Mo2S2TeSe (space group P3m1) by GLLB-SC => computed smallest direct gap 0.905 eV
Y₂GeSiO₇ (space group Cm), -1% strain applied along the [001] axis by PBE => longest distance from Si to its first shell of neighbours 1.656 Å, mean transverse strain 0.341 %